First-principles data

[optB88-vdW//rev-vdW-DF2] the reaction WBr5* → WBr4* + Br* on Si-terminated tetragonal WSi2(112) precovered with 3.2 N(CH3)2 per nm², 1.24 nm² cell (remark: the same calculation in rev-vdW-DF2 missed its lab check on clean surfaces' barriers; the barrier may be too high, as the path starts above the reactants' lowest state; the surface itself rearranges; the layer rearranges into a higher form than its reference, and a lower one may exist): activation barrier relative to the adsorbed reactant = 0.50 eV, transition-state energy referenced to the vapour-phase reactant = -1.22 eV, TS energy shift, covered minus clean surface, gas-referenced = 2.07 eV
[rev-vdW-DF2] the reaction MoO2I2* → MoOI2* + O* on Mo(110) precovered with 14.3 Zn per nm², 1.12 nm² cell (remark: this method missed its lab check on clean surfaces' barriers; an adsorbed state may be short-lived; it may split as it lands; DFT didn't follow the whole path): activation barrier relative to the adsorbed reactant = 1.24 eV
[LAK ΔSCF on r2SCAN geometries] Ga2O3 with an amorphous structure, O atom (neighbours Ga at 1.84 Å (which has 4 O), Ga at 1.89 Å (5 O), Ga at 1.97 Å (5 O); H at 2.25 Å; 2.24 Å from the defect) at interstitial H (charge -1; as H on metal; nearest metals Ga at 1.5 Å, Ga at 2.4 Å, Ga at 3.1 Å, Ga at 3.2 Å and Ga at 3.3 Å) (remark: not checked against measurements; a learned potential made the glass; usually not the lowest form at this charge; without the cell's charged background, about 0.2 eV higher per unit of positive charge): ΔBE(O 1s) relative to the O mean in the defect-free film = -0.63 eV
[r2SCAN on HSE06 geometries] 2H-AlN, Hf_Al–Zn_Al pair, charge -1, spin 1/2, about Cs symmetry, nucleus: Al with 4 N at 1.89 to 1.93 Å, 2.99 Å from the atom with the most spin, mean of 2 alike (remark: the isotropic part lacks core polarization): ²⁷Al isotropic hyperfine coupling constant = 12.7 MHz, ²⁷Al anisotropic hyperfine constant b (A∥ = a + 2b) = 7.81 MHz